Crystal & Symmetry & Case & Theory & Result \\
\hline
TiRhZn & P-3m1, #164 & - & r2SCAN meta-GGA & average DOS within approximately ±0.2 eV of the Fermi level 0.512 states/eV per atom; Drude plasma energy ħω_p averaged over directions 3.139 eV; unscreened plasma energy in the basal plane 3.328 eV; free-carrier plasma energy in the c direction 2.721 eV; product of resistivity and electron mean free path, averaged over directions 19.62 10⁻¹⁶ Ω m²; resistivity–mean free path product in the basal plane 17.63 10⁻¹⁶ Ω m² \\
Al2Y & I4/mmm, #139 & on the lattice of Mg2Y & DFT (PBEsol) & average DOS within approximately ±0.2 eV of the Fermi level 0.940 states/eV per atom; ⟨v_F⟩ 5.056 10⁵ m/s; Drude plasma energy ħω_p averaged over directions 5.975 eV; unscreened plasma energy in the basal plane 6.489 eV; free-carrier plasma energy in the c direction 4.783 eV; product of resistivity and electron mean free path, averaged over directions 9.719 10⁻¹⁶ Ω m² \\
Ca2MgPd2 & Immm, #71 & +0.8% biaxial strain in the (001) plane & DFT-LDA & average DOS within approximately ±0.2 eV of the Fermi level 0.409 states/eV per atom; energy relative to the unstrained structure 1.259 meV per atom; direction-averaged in-plane stress σ_ip (positive for tension) 1.137 GPa \\
TiPH & F-43m, #216 & - & r2SCAN meta-GGA & average DOS within approximately ±0.2 eV of the Fermi level 0.644 states/eV per atom; ⟨v_F⟩ 2.486 10⁵ m/s \\